Computed values

Compound & Space group & System & Theory & Remark & E$_b$(solute–vacancy), with E$_b$ > 0 for attraction [eV] \\
\hline
Ta$_2$AlC & P6$_3$/mmc, #194 & vacancy-mediated Fe diffusion, occupying the Al lattice site, associated with a missing Al atom & optB86b-vdW on r2SCAN geometries & not checked against measurements & -0.11 \\